Computed values

crystal, symmetry, system, theory, result
Mn3Co, P63/mmc, "Fe substituting for Mn, 1 in 18", DFT-r2SCAN, unit cell dimension a 4.914 Å; lattice parameter c 3.904 Å; average distance from the dopant site to its 12 nearest neighbors 2.426 Å; volumetric strain based on volume per atom -0.228 %
NbSnTa, "I4mm, no. 107", "(100)-oriented surface, 8.8 Å slab", r2SCAN+SOC, surface energy γ 2.2 J/m2
ordered Ga0.5Al0.5N, "Cm, no. 8", "neutral vacancy on the N sublattice (V(N)) (site 3 of 6), 36-atom supercell", DFT-r2SCAN, mean outward NN displacement Δr around the defect -0.039 Å; largest host-atom relaxation distance 0.121 Å
Cd2F5K, "Immm, no. 71", "(100)-oriented surface, 8.7 Å slab", HISS, calculated E_g (direct) 6.278 eV